bare, unpassivated (-111) surface of the monoclinic polymorph of ZrO$_2$, surface Zr atom (bonded to 6 O, and to Cl of the adsorbate; 1.4 Å below the adsorbate-free surface's top heavy atom; one of 2 alike) beside reacted AlCl3 (split into AlCl2 (on O and Zr) and Cl (on Zr)), adsorption density 0.75 nm⁻² | PBEsol ΔSCF on r²SCAN+rVV10 geometries (remark: its lab check passed, but had no case like this; other products may be lower; less sure for a transition metal in a compound) | XPS chemical shift of Zr 3d5/2 from the substrate component: -0.01 eV